{"compound": "Zr₅Co₁₉P₁₂", "space_group": "P6̄2m", "method": "r²SCAN", "V/N [Å³/atom]": 11.9}
{"compound": "Ba₅P₄", "space_group": "Cmce", "method": "r²SCAN", "elastic shear modulus [GPa]": 19, "elastic modulus [GPa]": 50}